Mg₆Al₇ in R3̄m was studied in DFT-r2SCAN, where its √⟨v_F²⟩ equals 9.18 10⁵ m/s, its plasma frequency for light polarized along a equals 7.01 eV, its plasma frequency along the b axis equals 7.01 eV and its plasma frequency for light polarized along c equals 5.35 eV.

Ca₃Rh₄Ga₄ in I4̄3m (compare: mixture) was studied in LDA against the same mixture relaxed again, where its energy above the competing phase assemblage in the local-density approximation equals 35 meV per atom.

Co₄Ga₃Ge(112̄0) in R3̄m was studied in DFT-r2SCAN, where its adsorption energy E_ads of C at the r2SCAN level equals 3.114 eV, its *CH₃ adsorption energy ΔE from r2SCAN equals 1.07 eV and its E_ads(C) − E_ads(CH₃) (r²SCAN) equals 2.04 eV.

Within r2SCANh, Sr₁₆GaRh₇Ta₈O₄₈ in I4/m is found to have a computed band gap including spin-orbit coupling of 2.58 eV, a D_calc of 7.38 g/cm3 and a decomposition energy ΔE_d (compound minus competing phases) of 0 meV per atom.

Within DFT-r2SCAN, Zr₃CP in Cmcm is found to have a D_calc of 6.31 g/cm3, a decomposition energy ΔE_d (compound minus competing phases) of -37 meV per atom, a cohesive energy of 6.79 eV atom⁻¹ and a DOS at E_F of 0.38 per eV per atom.

Na₄MgF₆ in R3̄c was studied in DFT-r2SCAN, where its D_calc equals 2.88 g/cm3, its decomposition energy ΔE_d (compound minus competing phases) equals 52 meV per atom and its cohesive energy equals 4.18 eV atom⁻¹.

Within DFT-r2SCAN, Nb₂Ni₃Ga(112̄0) in P6₃/mmc (slab: large) is found to have an adsorption energy E_ads of F at the r2SCAN level of -1.722 eV.

Li₂TeO₄ in P4₁22 was studied in DFT-r2SCAN, where its bulk modulus B_0 equals 75 GPa.

ZrP2O7 in Pnnm was studied in DFT-HSE06, where its computed bandgap energy equals 6.11 eV.

Zn₃TeSe₂ in Imm2 was studied in r2SCAN+rVV10, where its D_calc equals 5.50 g/cm3, its decomposition energy ΔE_d (compound minus competing phases) equals 16 meV per atom and its cohesive energy equals 2.87 eV atom⁻¹.

chalcopyrite MgSnP₂ was studied in DFT-r2SCAN, where its ε_elec from r2SCAN equals 8.09.

Within HSEsol, Cu₈HgBe₁₅Ga₈Te₃₂ in P4̄ is found to have a net magnetization of 0.00 μB/atom.

Tl2Cu2SnTe4 in Fmm2 was studied in DFT-r2SCAN, where its net magnetization equals 0.00 μB/atom.

Mn₅Fe(010) in Cmmm was studied in DFT-r2SCAN, where its r2SCAN molecular adsorption energy of H₂O equals -0.42 eV.

Within DFT-r2SCAN, Mg₂Ti₃O₈ in P6₃mc is found to have a D_calc of 3.76 g/cm3, a decomposition energy ΔE_d (compound minus competing phases) of 48 meV per atom and a cohesive energy of 6.31 eV atom⁻¹.

Li3V5O10 in P1 was studied in r2SCAN+U, where its D_calc equals 4.04 g/cm3 and its decomposition energy ΔE_d (compound minus competing phases) equals 71 meV per atom.